crystal & space group & system & method & remark & result \\
\hline
PtSSe & P1 & - & r²SCAN & doubtful: it includes the strain energy of another functional's geometry & relative energy vs. P3m1 ordering -7.805 meV per atom \\
CoNi$_4$Si$_{10}$ & R-3m & +0.75% uniaxial strain along [0001] & rev-vdW-DF2 & - & electronic DOS in a window of about ±0.4 eV centered on the Fermi energy 0.245 states/eV per atom \\
TiNbO$_4$ & I-4m2 & - & GGA-PBEsol & - & cell length a 3.907 Å; c 9.530 Å; mass density 4.674 g/cm3; ⟨d$_{NN}$⟩ 1.989 Å; minimum first-shell coordination distance d$_{min}$ of Ti 1.988 Å; distance from titanium to the furthest atom in its first coordination sphere 2.008 Å \\
LiAg$_3$H$_4$F$_8$ & R-3m & - & PET-MAD-S 1.6 (machine-learned potential) & - & average volume per atom 12.4 Å3/atom \\
Pb$_2$HfZrO$_6$ & P4/mmm & at 6 GPa & GGA-PBEsol & doubtful & conduction-band effective mass 0.26 m_e \\
CrFeNi$_2$P$_2$ & P-62m & -3% biaxial strain in the (0001) plane & PET-OMat-S (machine-learned potential) & - & average volume per atom 10.9 Å3/atom \\
Cs3RbCl4 & Cmmm & - & GGA-PBE & - & cell length a 8.301 Å; lattice constant b 16.59 Å; c 4.147 Å; mass density 3.639 g/cm3; ⟨d$_{NN}$⟩ 3.557 Å; minimum first-shell coordination distance d$_{min}$ of Cl 3.537 Å \\
TiTaRu$_2$ & P4/mmm & - & r²SCAN & - & average volume per atom 15.1 Å3/atom \\